amorphous InGaZnO4 (cooled at 3 K/ps), Zn atom (bonded to 4 O and 1 H; to 4 O without the defect; 2.12 Å from the defect) at interstitial H (charge -1; as H on metal; nearest metals In at 1.8 Å, Zn at 1.9 Å, Zn at 2.1 Å, Zn at 2.3 Å and In at 3.2 Å) by DFT (r2SCAN) (remark: such values missed their lab check; a learned potential made the glass; usually not the lowest form at this charge; includes a lasting rearrangement of the glass) => quadrupole coupling C_Q of ⁶⁷Zn 20.9 MHz, field-gradient asymmetry η 0.57